Computed values

Task: estimate the r2SCAN+rVV10 result for monoclinic BaIn2P2 (space group P2_1/m).
Answer: formation energy -0.8 eV per atom

Q: What does r2SCAN+U and HSE06 give for MnSnTeO6 (space group P321)?
A: The highest polar longitudinal frequency is 763 cm-1.

Task: estimate the r2SCAN meta-GGA result for olivine-type Li2ZnCl4.
Answer: vibrational free energy (50 K) 33 meV/atom, vibrational free energy (100 K) 29 meV/atom, vibrational free energy (200 K) 10 meV/atom, vibrational free energy (298 K) -19 meV/atom, vibrational free energy (600 K) -152 meV/atom and vibrational free energy (1000 K) -386 meV/atom

Task: estimate the r2SCAN meta-GGA result for hexagonal V2GeC (space group P6_3/mmc).
Answer: highest phonon frequency 665 cm-1, mean phonon frequency 331 cm-1, Debye temperature of the mean phonon frequency 635 K, widest phonon gap 225 cm-1, zero point energy 61.6 meV/atom and isochoric specific heat at 298 K 0.424 J/(g K)

Q: What does r2SCAN meta-GGA give for BaSi(PO4)2 (space group C2/m)?
A: The rms displacement along one axis at 298 K (Ba) is 0.088 Å, the rms displacement along one axis at 298 K (Si) is 0.062 Å, the rms displacement along one axis at 298 K (P) is 0.061 Å and the rms displacement along one axis at 298 K (O) is 0.085 Å.

Q: What does r2SCAN + spin-orbit coupling give for rhombohedral Sb2S3 (space group R-3m) (remark: The undoped crystal's own electrons and holes change the coefficient by 10 μV/K or more up to 10¹⁸ per cm³ at 600 K and up to 10¹⁹ at 900 K, and the second set's often at heavier doping and lower temperature too. Those values hang on the gap, and on giving electrons and holes the same relaxation time. r2SCAN usually makes a gap too narrow. HSE06 gives these bands a gap of 0.70 eV)?
A: The undoped Seebeck coefficient (a, 300 K) is -457 μV/K, the undoped Seebeck coefficient (a, 600 K) is -187 μV/K, the undoped Seebeck coefficient (a, 900 K) is -113 μV/K, the undoped Seebeck coefficient (c, 300 K) is 562 μV/K, the undoped Seebeck coefficient (c, 600 K) is 528 μV/K and the undoped Seebeck coefficient (c, 900 K) is 474 μV/K.

Task: estimate the HSE06 hybrid DFT result for orthorhombic Pr3TaO7 (space group Cmcm).
Answer: electronic permittivity 4.20, refractive index 2.05, birefringence 0.018, reflectance below the gap 0.118 and electronic polarisability 19.9 Å³ per formula unit

Task: estimate the r2SCAN meta-GGA result for monoclinic KInP2S7 (space group C2) (remark: without LO-TO splitting).
Answer: highest zone-center phonon frequency 610 cm⁻¹

Task: estimate the r2SCAN + spin-orbit coupling result for orthorhombic SrYCuSe3 (space group Cmcm).
Answer: undoped carriers of each sign (600 K) 1.8e+14 per cm³ and undoped carriers of each sign (900 K) 2.7e+16 per cm³

Q: What does r2SCAN+U give for tetragonal MnCr2F8 (space group I-42m) (300 K)?
A: The cubic forces at classical thermal displacements percent of harmonic is 17, the four phonon percent of heat carrying phonons scattering is 12 and the tunnelling percent of conductivity is 10.

Q: What does r2SCAN meta-GGA give for orthorhombic Ba2LaInO5 (space group Cmc2_1)?
A: The elastic constant (C44) is 42.8 GPa, the elastic constant (C55) is 28.4 GPa and the elastic constant (C66) is 43.5 GPa.

Task: estimate the PBEsol + spin-orbit coupling result for hexagonal LaAuIn (space group P-62m).
Answer: electron phonon coupling lambda 0.26, three lowest branches share of lambda 28 %, superconducting temperature 0.00 K, superconducting temperature anisotropic 0.00 K, Sommerfeld coefficient with phonon enhancement 4.0 mJ/(K² mol of formula units) and states of both spins at Fermi level 0.45 per eV per atom